First-principles data

At the DFT-HSE06 level, ordered Hg₀.₅Zn₀.₅Se (P-4m2) shows a calculated smallest direct gap of 0.890 eV.